Calculated properties

[r²SCAN] YAl3N4 (Cm), Pt on Al's site, an ordered alloy, on the 2a site with 4 N neighbours at a mean 1.95 Å (remark: this charge state isn't settled): distance from the Pt atom to its nearest neighbour, N (charge +1) = 1.93 Å, displacement of the Pt atom from the lattice site (charge +1) = 0.10 Å